tantalum aluminum carbide (Ta2AlC) (#194), N at a vacancy trap on the C sublattice, nitrogen with 6 Ta in its first coordination shell by RPBE on rescaled r²SCAN geometries (remark: not checked against measurements) -> Eb of interstitial N to the vacancy (no ZPE, Eb > 0 for attraction) 1.00 eV, N–vacancy binding energy (relative to interstitial N, positive for attraction, with r2SCAN ZPE correction) 1.01 eV